H-terminated Ge(100)-(2×1) (one H on each dimer atom) after adsorption of 18.8 O per nm², 1.28 nm² supercell by r²SCAN+rVV10 (remark: a rebuilt layer, which a real surface needn't reach; from a provisional projection) -> initial-state average ICOHP of the back bonds to Ge left unbroken, for surface Ge that gains 2 added O neighbors -5.11 eV, back-bond strength as mean ICOHP after modification, intact Ge–Ge bonds of surface Ge bonded to 2 added O -5.33 eV